| Compound | Space group | Case | Method | E_f [eV] |
|---|---|---|---|---|
| ordered Ge0.5Si0.5O2 | #4 | neutral O vacancy (VO) (site 2 of 4), 24 atoms per supercell, pure elements as reference | PBEsol | 3.0 |